Calculated properties

rev-vdW-DF2 predicts that SiH4 on Ru(10-15) with 2.4 Me-amd nm⁻² preadsorbed (1.69 nm² cell, Me-amd: N,N'-dimethylacetamidinate) (remark: this method missed its lab check on clean surfaces; an adsorbed state may be short-lived; only a state on top of the layer, and a chemisorbed one may have been missed; it may split as it lands) has an adsorption energy (negative if bound) of -0.34 eV. HSE06-D3//r2SCAN+rVV10 predicts that InMe3 adsorbed on fluorinated α-Al2O3(0001), with 5.1 terminal F and 5.1 bridging F per nm² (molecular adsorption, coverage 0.73 nm⁻²) (remark: not checked against measurements; partly dissociated, with a bond stretched by over 18%; at best metastable, as a reacted form is lower in r2SCAN+rVV10; a bond of the surface opens) has an adsorption energy (negative if bound) of -1.42 eV. ωB97M-V//r2SCAN+rVV10 predicts that Ti(OiPr)4 adsorbed on bare In0.5Ga0.5As(110) (molecular adsorption, coverage 0.51 nm⁻²) (remark: the same calculation in r2SCAN+rVV10 missed its lab check; the alloy is an ordered stand-in) has an adsorption energy (negative if bound) of -1.98 eV. RPBE-D3//r2SCAN+rVV10 predicts that ZrCp(NMe2)3 adsorbed on a free monolayer of MoS2, with one top S in 16 missing (molecular adsorption, coverage 0.72 nm⁻²) (remark: not checked against measurements; the gap nearly closes, so it's sensitive to the cell and method) has an adsorption energy (negative if bound) of -0.95 eV. optB88-vdW//rev-vdW-DF2 gives Cl adatom on Al-terminated θ-CuAl2(001) with 19.2 H per nm² preadsorbed (1.46 nm² of surface per periodic cell) (remark: the same calculation in rev-vdW-DF2 missed its lab check on clean surfaces; the surface itself rearranges) an adsorption energy (negative if bound) of -3.68 eV and a change in adsorption energy from the clean surface (positive if weaker) of 0.26 eV. r2SCAN+rVV10//rev-vdW-DF2 predicts that Rh(C2H4)2(acac) adsorbed on Rh(211) precovered with 4.5 Si per nm² (1.78 nm² cell, acac: acetylacetonate) (remark: the same calculation in rev-vdW-DF2 missed its lab check on clean surfaces; the slab's lower magnetic state isn't used) has an adsorption energy (negative if bound) of -3.77 eV. r2SCAN+rVV10 predicts that GeH4 on rutile TiO2(110) with a fluorinated surface of 5.2 terminal and 5.2 bridging F per nm² (molecular adsorption, coverage 0.87 nm⁻²) (remark: not checked against measurements; depends on the slab's thickness; the surface is metastable, as it has a lower form; at best metastable, as a reacted form is lower in r2SCAN+rVV10) has an adsorption energy (negative if bound) of -0.18 eV. optB88-vdW//rev-vdW-DF2 predicts that NiCp(NO) adsorbed on Al/Ni-terminated NiAl(110) precovered with 22.4 Ni per nm² (0.94 nm² of surface per periodic cell) (remark: the same calculation in rev-vdW-DF2 missed its lab check on clean surfaces; the surface itself rearranges; the layer rearranges into a higher form than its reference, and a lower one may exist; an adsorbed state may be short-lived) has an adsorption energy (negative if bound) of -3.74 eV. rev-vdW-DF2 gives SiH2I2/Si-terminated Mo3Si(110) with an Cl precoverage of 8.9 nm⁻² (1.35 nm² of surface per periodic cell) (remark: this method missed its lab check on clean surfaces; it may split as it lands) an adsorption energy (negative if bound) of -0.40 eV. HSE06-D3//r2SCAN+rVV10 predicts that MeOH adsorbed on GaAs(110), with one OH on each top Ga and one H on each top As (molecular adsorption, coverage 0.74 nm⁻²) (remark: not checked against measurements; the surface is metastable, as it has a lower form) has an adsorption energy (negative if bound) of -0.76 eV. HSE06-D3//r2SCAN+rVV10 predicts that CF4 adsorbed on hydroxylated wurtzite ZnO(0001), with 5.6 bridging OH per nm² (coverage 0.92 per nm², intact) (remark: not checked against measurements; the slab has an unscreened polarization field) has an adsorption energy (negative if bound) of -0.19 eV. RPBE-D3//r2SCAN+rVV10 gives AlMe2(OiPr) adsorbed on amorphous HfO2 with 6.7 F per nm² (molecular adsorption, coverage 0.84 nm⁻²) (remark: not checked against measurements; one small patch, and a learned potential made the glass; counts from the monomer, though the vapour can be largely dimers; the surface is metastable, as it has a lower form) an adsorption energy (negative if bound) of -2.31 eV. r2SCAN+rVV10//rev-vdW-DF2 gives CH3I/ScSi(010) (Sc/Si-terminated, axis convention c < a < b) (remark: the same calculation in rev-vdW-DF2 missed its lab check) an adsorption energy (negative if bound) of -0.93 eV and a formation energy (against CH4(g), HI(g) and H2(g)) of -0.20 eV. RPBE-D3//r2SCAN+rVV10 gives BCl3 adsorbed on bare diamond(100), with symmetric dimers (2×1) (coverage 0.99 per nm², intact) (remark: the same calculation in r2SCAN+rVV10 missed its lab check; at best metastable, as a reacted form is lower in r2SCAN+rVV10) an adsorption energy (negative if bound) of -0.26 eV. rev-vdW-DF2//r2SCAN+rVV10 predicts that MeOH adsorbed on α-quartz SiO2(10-10) with 7.6 vicinal silanols per nm² (molecular adsorption, coverage 0.76 nm⁻²) (remark: the same calculation in r2SCAN+rVV10 missed its lab check) has an adsorption energy (negative if bound) of -0.71 eV. optB88-vdW//rev-vdW-DF2 predicts that cyclo[CH2CH2CH2CHCH](ads) on HfN(100), Hf/N-terminated (remark: the same calculation in rev-vdW-DF2 missed its lab check) has an adsorption energy (negative if bound) of -1.32 eV and a formation energy (against CH4(g) and H2(g)) of 3.48 eV. optB88-vdW//rev-vdW-DF2 predicts that atomic Cl adsorbed on Ni/Si-terminated NiSi(111) precovered with 1.9 (EtCp) per nm² (1.54 nm² of surface per periodic cell) (remark: the same calculation in rev-vdW-DF2 missed its lab check on clean surfaces) has an adsorption energy (negative if bound) of -3.94 eV. rev-vdW-DF2 gives dicobalt hexacarbonyl tert-butylacetylene (CCTBA) on bare titanium (0001) (molecular adsorption, coverage 0.84 nm⁻²) (remark: the same calculation in r2SCAN+rVV10 missed its lab check; the program warned about an electronic state; partly dissociated, with a bond stretched by over 18%; at best metastable, as a reacted form is lower in r2SCAN+rVV10) an adsorption energy (negative if bound) of -13.75 eV. r2SCAN+rVV10 gives H2O2 on unpassivated, bare Pt(111) (molecular adsorption, coverage 0.94 nm⁻²) (remark: this method missed its lab check; at best metastable, as a reacted form is lower in r2SCAN+rVV10) an adsorption energy (negative if bound) of -0.63 eV. r2SCAN+rVV10//rev-vdW-DF2 gives Ti(CH3)2Cp2 adsorbed on Si/Ti-terminated Ti5Si3(0001) (remark: the same calculation in rev-vdW-DF2 missed its lab check; run without spin, with rev-vdW-DF2's change with spin added; the program warned about an electronic state) an adsorption energy (negative if bound) of -1.92 eV and a formation energy (against Ti(s), CH4(g) and H2(g)) of 10.82 eV. rev-vdW-DF2 gives AlI3(ads) on (Al,Co)-terminated CoAl(110) with PF3(ads) already present at 3.3 nm⁻² (0.91 nm² of surface per periodic cell) (remark: this method missed its lab check on clean surfaces; an adsorbed state may be short-lived) an adsorption energy (negative if bound) of -2.22 eV. optB88-vdW//rev-vdW-DF2 predicts that Si2H6 adsorbed on Ru/Si-terminated CsCl-type RuSi(110) precovered with 3.1 PF3 per nm² (0.97 nm² of surface per periodic cell) (remark: the same calculation in rev-vdW-DF2 missed its lab check on clean surfaces; an adsorbate has partly split; it may split as it lands) has an adsorption energy (negative if bound) of -1.98 eV and a change in adsorption energy from the clean surface (positive if weaker) of 0.57 eV. optB88-vdW//rev-vdW-DF2 predicts that H2 adsorbed on NH-precovered Ir(111) with 7.8 NH per nm² (1.03 nm² of surface per periodic cell) (remark: the same calculation in rev-vdW-DF2 missed its lab check on clean surfaces; the layer rearranges into a lower form than its reference) has an adsorption energy (negative if bound) of -0.13 eV and a change in adsorption energy from the clean surface (positive if weaker) of -0.07 eV. rev-vdW-DF2 gives N2H4 adsorbed on C6H6-precovered Mo(110) with 1.7 C6H6 per nm² (1.75 nm² of surface per periodic cell) (remark: this method missed its lab check on clean surfaces) an adsorption energy (negative if bound) of -1.38 eV. rev-vdW-DF2 gives adsorbed atomic I on Si-terminated, (112)-oriented tetragonal MoSi2 predosed with O to a coverage of 14.5 × 10¹⁴ atoms/cm² (1.24 nm² of surface per periodic cell) (remark: this method missed its lab check on clean surfaces; the surface itself rearranges; the layer rearranges into a lower form than its reference; the layer has a lower arrangement that the search missed; may include a further rebuilding of the surface) an adsorption energy (negative if bound) of -3.61 eV and a change in adsorption energy from the clean surface (positive if weaker) of -0.89 eV. RPBE//rev-vdW-DF2 predicts that NH3 at Al-terminated ZrAl3(110) (D0₂₃ phase) (remark: the same calculation in rev-vdW-DF2 missed its lab check) has an adsorption energy (negative if bound) of -0.61 eV. r2SCAN+rVV10 predicts that Sn(NMe2)4 adsorbed on GaN(0001), with NH2 on three in four of the top Ga atoms and NH3 on the rest (molecular adsorption, coverage 0.95 nm⁻²) (remark: not checked against measurements; the slab has an unscreened polarization field) has an adsorption energy (negative if bound) of -0.74 eV. optB88-vdW//rev-vdW-DF2 gives CoCp2 adsorbed on Co/Si-terminated CoSi(100) precovered with 6.4 Cl per nm² (1.56 nm² of surface per periodic cell) (remark: the same calculation in rev-vdW-DF2 missed its lab check on clean surfaces; includes a transfer of charge that depends on the cell, and is probably overstated) an adsorption energy (negative if bound) of -2.36 eV. HSE06-D3//r2SCAN+rVV10 gives acetylacetone (enol) adsorbed on AlN(0001), with OH on three in four of the top Al atoms and H2O on the rest (coverage 1.00 per nm², intact) (remark: not checked against measurements; the slab has an unscreened polarization field; the surface is metastable, as it has a lower form) an adsorption energy (negative if bound) of -0.66 eV. r2SCAN+rVV10//rev-vdW-DF2 predicts that AlCl3 adsorbed on Al/Rh-terminated RhAl(110) precovered with 11.9 F per nm² (1.01 nm² cell) (remark: the same calculation in rev-vdW-DF2 missed its lab check on clean surfaces; the surface itself rearranges; the layer rearranges into a lower form than its reference; an adsorbed state may be short-lived; it may split as it lands; may include a further rebuilding of the surface) has an adsorption energy (negative if bound) of -2.02 eV. RPBE//rev-vdW-DF2 gives ScBr3(ads) on (Al,Sc)-terminated Al3Sc(111) with C2H5(ads) already present at 5.2 nm⁻² (1.16 nm² of surface per periodic cell) (remark: the same calculation in rev-vdW-DF2 missed its lab check on clean surfaces) an adsorption energy (negative if bound) of -0.31 eV. r2SCAN+rVV10//rev-vdW-DF2 gives Ni(CO)4* on CH3-precovered Ni-terminated δ-Ni2Si(100) (cell axes ordered b < a < c, 5.7 CH3 per nm²) (1.05 nm² of surface per periodic cell) (remark: the same calculation in rev-vdW-DF2 missed its lab check on clean surfaces; the layer rearranges into a higher form than its reference, and a lower one may exist; it may split as it lands) an adsorption energy (negative if bound) of -1.55 eV.